At the DFT (PBEsol) level, ScNi2Pt2Au (space group Imm2) shows a transverse speed of sound in a polycrystal of 2.447 km/s and an elastic Debye temperature of 332.9 K. According to MACE-MPA-0 (machine-learned potential), BaSrCa4O6 (space group C2/m) has a transverse speed of sound in a polycrystal of 3.686 km/s and an elastic Debye temperature of 483.7 K. At the DFT (PBEsol) level, IrCo₄ (space group I4/mmm, No. 139) shows a transverse speed of sound in a polycrystal of 3.264 km/s and an elastic Debye temperature of 482.9 K. At the DFT (PBEsol) level, RbKZrCl6 (space group I-4) shows a transverse speed of sound in a polycrystal of 1.235 km/s and an elastic Debye temperature of 134.8 K. According to MACE-MPA-0 (machine-learned potential), Cs₂AcYTe₄ (space group Imm2, No. 44) has a transverse speed of sound in a polycrystal of 1.643 km/s and an elastic Debye temperature of 154.6 K. According to DFT (PBEsol), FeRuP₂ (space group C2, No. 5) has a transverse speed of sound in a polycrystal of 2.895 km/s and an elastic Debye temperature of 419.9 K. According to DFT (r2SCAN), NbMo₃Co₃ (space group P6̄m2, No. 187) has a transverse speed of sound in a polycrystal of 3.689 km/s and an elastic Debye temperature of 515.3 K. At the DFT (r2SCAN) level, Hf₆ReW₂Pt₃ (space group Cmmm, No. 65) shows a transverse speed of sound in a polycrystal of 2.019 km/s and an elastic Debye temperature of 257.8 K.